Simulation summary

HSE03 run on Fe6Pd3PtNi4 in P1 (remark: doubtful: it includes the strain energy of another functional's geometry) finished: ΔH_mix relative to Fe3Pt2Ni2 (C2/m) and Fe3Pd2Ni2 (C2/m) = -8.98 meV atom⁻¹
PET-OMAD-S (machine-learned potential) run on rhombohedral CoZn5Hf6N2 in R-3m, far pair finished: E_int of the pair (< 0 for attraction) = -0.078 eV
GGA-PBEsol run on monoclinic HgSn2PbTe4 in P2/m, neutral point defect Pb_Hg, 32-atom cell finished: average DOS within approximately ±0.4 eV of the Fermi level = 0.314 states/eV per atom
GAM run on orthorhombic SnAu3In in Pmmn, (100) facet, 11.1 Å film (remark: doubtful) finished: average DOS within approximately ±0.2 eV of the Fermi level = 0.464 states/eV per atom